DFT results

MS-B86bl run on orthorhombic SnHfS4 in Pnc2 finished: mixing energy relative to SnS2 and HfS2 in the Pbcn structure = 11.04 meV per atom